Formula; Symmetry; Method; Theoretical band gap [eV]
BaSrIn2Al2Te8; P422; RS-DDH; 1.60